Calculated properties

Compound  Symmetry  Case  Theory  Result
TiAu5  Cmmm  -  PBEsol  density of states within about 0.2 eV of the Fermi energy 0.752 states/eV per atom; spin polarization near the Fermi level 27.50 %; largest single-site spin moment (m_max) 0.446 μ_B
Li5Ni  P-62m  lattice fixed to that of Li5Pd  LDA  density of states within about 0.2 eV of the Fermi energy 0.386 states/eV per atom
CsMgZn3Sb3  Pmm2  lattice fixed to that of CsMgZn3As3  PBEsol  density of states within about 0.2 eV of the Fermi energy 0.102 states/eV per atom
CuIr3  Cmmm  -  r²SCAN  density of states within about 0.2 eV of the Fermi energy 1.496 states/eV per atom; Fermi-surface average of vF 3.252 10⁵ m/s; direction-averaged Drude plasma frequency 7.147 eV; ρ × λ (directional average) 4.949 10⁻¹⁶ Ω m²